V5CrGa3N3 (vanadium chromium gallium nitride) in P31m, #157, double counting: following, bands: r2scan, kelvin: 600 / r2SCAN+DMFT at 600 K, paramagnetic / charge gap of the paramagnetic DMFT solution 0.0 eV / long-time μ_loc (DMFT) 1.51 μ_B / DMFT instantaneous local magnetic moment 2.45 μ_B